First-principles data

r2SCAN+rVV10 run on TlBiTe2 [R-3m] finished: ΔHf = -0.35 eV per atom
r2SCAN+U run on monoclinic NaAlW₂O₈ [P2/c, monoclinic] finished: ΔHf = -2.49 eV per atom